LDA gives the (11-20) surface of ferroelectric LiTaO3 (R3c) (10.3 Å film) (remark: doubtful: it includes the strain energy of another functional's geometry) a surface energy of 1.67 J/m2.